Formula & Space group & System & Method & Remark & Result \\
\hline
bare rutile SnO2(110) & - & ordered monolayer of the alcohol C12H26O (R-OH → RO* + H*, R = dodecyl, H* on a surface anion) & r²SCAN+rVV10 on rev-vdW-DF2 geometries & this kind of calculation missed its lab check; sensitive to the slab's thickness; at one density or more, protons moved, so the layer isn't quite the equation's product & most stable coverage by energy per molecule (among 2.33, 3.11 and 4.66) 2.33 molecules/nm² \\
TiO2 (titanium(IV) oxide) & I41/amd, #141 & anatase, tension in the [100] direction, remaining stresses allowed to relax & RPBE & past the first instability in r2SCAN & true tensile stress at 5% strain 8.09 GPa; true tensile stress at 7.5% strain 11.3 GPa; true tensile stress at 10% strain 13.8 GPa; true tensile stress at 12.5% strain 15.7 GPa; true tensile stress at 15% strain 17.0 GPa; true tensile stress at 17.5% strain 17.6 GPa \\
cleavage of CH2CCHC* into CHCCHC* and H* on the Al/Cu-terminated (101) surface of θ-phase CuAl2 & - & - & rev-vdW-DF2 & the surface itself rearranges & C-H bond length in the transition state (breaking bond) 1.69 Å; magnitude of the imaginary vibrational wavenumber at the saddle point, slab kept rigid 955 1/cm; q_ads(TS), net Bader charge -3.49 e; E_ZPE(TS) − E_ZPE(IS) -0.17 eV \\
(0001)-oriented wurtzite-type AlN between Ru(0001) electrodes at zero bias & - & 8 cation planes thick, hcp Ru strained to fit the film, abrupt single-domain model, with 1/3 N removed for each outermost cation at its top interface, polarized away from the top interface & r²SCAN+rVV10 & not checked against measurements; includes any change in the interface's reconstruction & energy change from the stoichiometric interface (relative to N2 at 0 K, uncorrected) 2.99 eV per N removed \\
adsorbate-free β-phase Ga2O3(010) & - & ordered monolayer of the carboxylic acid C13H26O2 (R-COOH → RCOO* + H*, R = dodecyl, H* on a surface anion) & r²SCAN+rVV10 on rev-vdW-DF2 geometries & not checked against measurements; the uncoated surface has a lower, rebuilt form; a small difference, which magnifies errors & energy change per molecule added on taking the packing density from 1.46 to 2.91 per nm² (negative if energy is released) -3.0 eV; energy change per molecule added on taking the packing density from 2.91 to 4.37 per nm² (negative if energy is released) -3.3 eV \\
elementary step CH3N* + * → CH3* + N* on Pt(111) & - & - & RPBE//rev-vdW-DF2 & - & activation energy (Ea) relative to the adsorbed reactant state 1.82 eV \\
aqueous cleavage of the B-O bond of [BF3-OSiH3]⁻ (a cluster model of borosilicate glass) by water (helped by H3PO4) & - & 3 extra explicit H2O, [etchant] = 1 M, direct route, no adduct & ωB97M-V/SMD//B3LYP-D4 & this method missed its lab check & in vacuo electronic energy contribution to the free energy of activation at 25 °C 35.5 kJ/mol; solvation part of ΔG_act (continuum model, T = 25 °C) 35.9 kJ/mol; ΔZPE‡ at 25 °C 2.4 kJ/mol; thermal enthalpy term in the activation free energy at 25 °C 4.9 kJ/mol; entropic contribution (−TΔS‡) to the Gibbs free energy of activation at 25 °C 42.5 kJ/mol \\
bare cubic TaN(100), distorted & - & Cl atom (bonded to Zr, and to Ta of the surface; one of 4 alike) of intact adsorbed ZrCl4, coverage 0.65 per nm² & r²SCAN ΔSCF on r²SCAN+rVV10 geometries & not checked against measurements; the thin slab distorts; the surface is metastable, as it has a lower form; the slab is probably too thin, so it may be 0.4 eV off & Cl 2p3/2 BE shift (after adding the work function of the surface without adsorbates, reference: Cl attached to Zr in ZrCl4 vapor) -3.05 eV; Cl 2p3/2 BE shift, initial-state part (adsorbate-free surface WF added, reference: Cl bonded to Zr in gas-phase ZrCl4) -0.88 eV; Cl 2p3/2 BE shift due to final-state effects, referenced to Cl bound to Zr in ZrCl4 vapor (WF of the adsorbate-free surface added to the BE) -2.17 eV \\